DFT results

When rocksalt NaBr (+3% uniaxial strain along [001], other dimensions held) is calculated with GW (G₀W₀@PBE), the theoretical electronic band gap is 6.33 eV. In experiments on unstrained NaBr (rock-salt, Fm-3m), the band gap is 7.5 eV (approximate).

We ran r2SCAN+D3(BJ)-ATM on cubic Rb₂Se (+2.4% biaxial strain in the (110) plane, other dimensions held) and found that its theoretical electronic band gap is 2.13 eV.

When monoclinic W₃MoS₂Se₆ (Pm) is calculated with PBE+D3(BJ), the theoretical electronic band gap is 0.82 eV.

When hexagonal Nb₅C₆ (P6₃/mcm) is calculated with LDA, the theoretical electronic band gap is 0.00 eV.

When hexagonal MoZrSe₄ (P6̄m2) is calculated with MS2, the theoretical electronic band gap is 0.00 eV.

We ran LAK on InGaAs2 (P-4m2) (on the lattice of InGaP2) and found that its theoretical electronic band gap is 1.20 eV. As measured, Ga0.5In0.5As (alloy, F-43m) has a band gap of 0.72 eV (polycrystal, 300 K, direct, n = 5e16 to 2.5e18 cm-3, photoconductivity).

When tetragonal KSn₂Cl₅ (I4/mcm) is calculated with LDA, the theoretical electronic band gap is 2.59 eV.

When orthorhombic TaWCN (Pmm2) (-1.5% uniaxial strain along [001]) is calculated with PBE, the theoretical electronic band gap is 0.00 eV.